DFT results

With r²SCAN+D3(BJ), we obtain for demicheleite-(Cl) (BiSCl) [Pnma] (+1% biaxial strain in the (001) plane, other dimensions held) a mean distance to the nearest neighbour of 2.707 Å, a shortest distance from Cl to its first shell of neighbours of 2.904 Å and a longest distance from Cl to its first shell of neighbours of 2.904 Å. With DFT-LDA, we obtain for CuNi [C2/m, no. 12] (uniaxial [010] strain of +2.4%, laterally clamped) a mean distance to the nearest neighbour of 2.424 Å, a shortest distance from Ni to its first shell of neighbours of 2.423 Å and a longest distance from Ni to its first shell of neighbours of 2.513 Å. Calculations on Co3Ti3GeSi2 [P-62m, no. 189] ((0001)-plane biaxial strain: +1.6%, cell clamped out of plane) with DFT (PBE) yield a mean distance to the nearest neighbour of 2.448 Å, a shortest distance from Ge to its first shell of neighbours of 2.433 Å and a longest distance from Ge to its first shell of neighbours of 2.701 Å. With DFT (PBE), we obtain for Al2Ga2SbAs3 [Cm, no. 8] ((010)-plane biaxial strain: +2.25%, cell clamped out of plane) a mean distance to the nearest neighbour of 2.546 Å, a shortest distance from Ga to its first shell of neighbours of 2.513 Å and a longest distance from Ga to its first shell of neighbours of 2.690 Å. Calculations on VZrC2 [R-3m, no. 166] (keeping the ZrTaC2 lattice) with DFT (PBEsol) yield a mean distance to the nearest neighbour of 2.239 Å and a mean distance from the V site to its 6 nearest neighbours of 2.200 Å. With r2SCAN meta-GGA, we obtain for HfZrC2 [R-3m, no. 166] (keeping the ZrTaC2 lattice) a mean distance to the nearest neighbour of 2.283 Å and a mean distance from the Hf site to its 6 nearest neighbours of 2.277 Å. Calculations on VMo2WS8 [Imm2, no. 44] ((010)-plane biaxial strain: -3.6%, cell clamped out of plane) with r²SCAN+D3(BJ) yield a mean distance to the nearest neighbour of 2.352 Å, a shortest distance from S to its first shell of neighbours of 2.313 Å and a longest distance from S to its first shell of neighbours of 2.376 Å. Calculations on a nanosheet of InBi2Sb3S9 with DFT (PBEsol) yield a mean distance to the nearest neighbour of 2.661 Å, a height between the outermost atoms of 6.528 Å, a lattice constant a of 3.882 Å, a lattice constant b of 20.27 Å and a mean distance from the S site to its first shell of neighbours of 2.768 Å. With DFT (PBE), we obtain for lanthanum copper oxyselenide (LaCuOSe) [P4/nmm, no. 129] ((110)-plane biaxial strain: +2%, cell clamped out of plane) a mean distance to the nearest neighbour of 2.476 Å, a shortest distance from Se to its first shell of neighbours of 2.551 Å and a longest distance from Se to its first shell of neighbours of 2.551 Å. Calculations on wurtzite zinc(II) oxide [P63mc, no. 186] (keeping the MgO lattice) with DFT (PBEsol) yield a mean distance to the nearest neighbour of 1.977 Å and a mean distance from the Zn site to its 4 nearest neighbours of 1.979 Å. With DFT (PBEsol), we obtain for Al2BiLaO6 [I-42m, no. 121] (keeping the LaYAl2O6 lattice) a mean distance to the nearest neighbour of 1.997 Å and a mean distance from the Bi site to its 8 nearest neighbours of 2.534 Å. With DFT (PBEsol), we obtain for Ga3NO3 [P63/m, no. 176] ((10-10)-plane biaxial strain: +2.4%, cell clamped out of plane) a mean distance to the nearest neighbour of 1.877 Å, a shortest distance from Ga to its first shell of neighbours of 1.848 Å and a longest distance from Ga to its first shell of neighbours of 1.925 Å. Calculations on Li4TaBiNb2O12 [R3] (+3% uniaxial strain along [0001], other dimensions held) with DFT (PBEsol) yield a mean distance to the nearest neighbour of 1.961 Å, a shortest distance from Li to its first shell of neighbours of 1.978 Å and a longest distance from Li to its first shell of neighbours of 2.260 Å. With r2SCAN meta-GGA, we obtain for SnHfS3O [Cm, no. 8] (uniaxial [010] strain of +3.6%, laterally clamped) a mean distance to the nearest neighbour of 2.245 Å, a shortest distance from Hf to its first shell of neighbours of 1.922 Å and a longest distance from Hf to its first shell of neighbours of 2.218 Å. Calculations on CrVO3 [R32] (+2% biaxial strain in the (0001) plane, other dimensions held) with DFT (PBE) yield a mean distance to the nearest neighbour of 1.998 Å, a shortest distance from O to its first shell of neighbours of 1.992 Å and a longest distance from O to its first shell of neighbours of 2.068 Å. With r2SCAN meta-GGA, we obtain for beta-caesium lead iodide (keeping the CsSnI3 lattice) a mean distance to the nearest neighbour of 3.314 Å and a mean distance from the Pb site to its 6 nearest neighbours of 3.169 Å. Calculations on Sb2Se2Te [R3m, no. 160] ((0001)-plane biaxial strain: +2%, cell clamped out of plane) with PBE+D3(BJ) yield a mean distance to the nearest neighbour of 2.934 Å, a shortest distance from Se to its first shell of neighbours of 2.846 Å and a longest distance from Se to its first shell of neighbours of 3.031 Å. Calculations on FeCdOS [R3m, no. 160] (keeping the MnFeOS lattice) with DFT (PBEsol) (remark: doubtful) yield a mean distance to the nearest neighbour of 2.150 Å and a mean distance from the Cd site to its 3 nearest neighbours of 2.240 Å. With DFT (PBE), we obtain for Al2PAs [R3m, no. 160] ((0001)-plane biaxial strain: -3%, cell clamped out of plane) a mean distance to the nearest neighbour of 2.374 Å, a shortest distance from P to its first shell of neighbours of 2.356 Å and a longest distance from P to its first shell of neighbours of 2.360 Å. With PBE+D3(BJ), we obtain for ReMo2HfS8 [P3m1, no. 156] (keeping the TiMo2ReS8 lattice) a mean distance to the nearest neighbour of 2.420 Å and a mean distance from the Hf site to its 6 nearest neighbours of 2.482 Å. With DFT (PBEsol), we obtain for a sheet of MoVS4 (+1.6% uniaxial strain in its plane, at right angles to a shortest lattice vector, other dimensions held) a mean distance to the nearest neighbour of 2.350 Å, a height between the outermost atoms of 3.030 Å, a shortest distance from Mo to its first shell of neighbours of 2.386 Å and a longest distance from Mo to its first shell of neighbours of 2.391 Å. Calculations on antimony sulfide iodide (SbSI) [Pnma, no. 62] (+1.5% shear, axes [010] and [100]) with PBE+D3(BJ) yield a mean distance to the nearest neighbour of 2.707 Å, a shortest distance from I to its first shell of neighbours of 3.112 Å and a longest distance from I to its first shell of neighbours of 3.128 Å. With DFT (PBE), we obtain for a nanosheet of Sn2SSe (uniaxial strain ε_xx = +1.2%, x ∥ shortest lattice vector) a mean distance to the nearest neighbour of 2.645 Å, a height between the outermost atoms of 2.746 Å, a shortest distance from S to its first shell of neighbours of 2.586 Å, a longest distance from S to its first shell of neighbours of 2.586 Å and a transverse strain in the plane of -0.614 %. With DFT (PBEsol), we obtain for anatase hafnium dioxide (+1.2% shear, axes [110] and [001]) a mean distance to the nearest neighbour of 2.047 Å, a shortest distance from O to its first shell of neighbours of 2.047 Å and a longest distance from O to its first shell of neighbours of 2.117 Å. With DFT (PBEsol), we obtain for a nanosheet of In8Te2Se5S (+3% in-plane uniaxial strain perpendicular to the shortest lattice vector, other dimensions fixed) a mean distance to the nearest neighbour of 2.660 Å, a height between the outermost atoms of 5.596 Å, a shortest distance from S to its first shell of neighbours of 2.547 Å and a longest distance from S to its first shell of neighbours of 2.561 Å. With DFT (PBEsol), we obtain for Mg3CdZn4O8 [Pm] (+2% uniaxial strain along [001], other dimensions held) a mean distance to the nearest neighbour of 1.994 Å, a shortest distance from Mg to its first shell of neighbours of 1.974 Å and a longest distance from Mg to its first shell of neighbours of 2.019 Å. With r²SCAN+D3(BJ), we obtain for Td-tungsten telluride (uniaxial [010] strain of +2%, laterally clamped) a mean distance to the nearest neighbour of 2.745 Å, a shortest distance from W to its first shell of neighbours of 2.703 Å and a longest distance from W to its first shell of neighbours of 2.878 Å. Calculations on a nanosheet of AlGaIn2Se6 (both in-plane lattice constants changed by +6%) with DFT (PBEsol) yield a mean distance to the nearest neighbour of 2.488 Å, a height between the outermost atoms of 3.126 Å, a shortest distance from Se to its first shell of neighbours of 2.337 Å and a longest distance from Se to its first shell of neighbours of 2.742 Å. With DFT (PBEsol), we obtain for TaNbC [P2/m] (+1% biaxial strain in the (001) plane, other dimensions held) a mean distance to the nearest neighbour of 2.183 Å, a shortest distance from C to its first shell of neighbours of 2.181 Å and a longest distance from C to its first shell of neighbours of 2.193 Å. Calculations on Pb3GeSn2 [Imm2, no. 44] (+1.5% shear, axes [100] and [010]) with DFT (PBE) yield a mean distance to the nearest neighbour of 2.870 Å, a shortest distance from Ge to its first shell of neighbours of 2.768 Å and a longest distance from Ge to its first shell of neighbours of 2.837 Å. Calculations on SnSi6C7 [R3m, no. 160] (+4.5% shear, axes [0001] and [1-100]) with DFT (PBE) yield a mean distance to the nearest neighbour of 1.904 Å, a shortest distance from Si to its first shell of neighbours of 1.849 Å and a longest distance from Si to its first shell of neighbours of 1.951 Å. Calculations on tellurium (Te) [Pm-3m, no. 221] ((110)-plane biaxial strain: +1.5%, cell clamped out of plane) with DFT (PBEsol) yield a mean distance to the nearest neighbour of 3.175 Å, a shortest distance from Te to its first shell of neighbours of 3.175 Å and a longest distance from Te to its first shell of neighbours of 3.199 Å.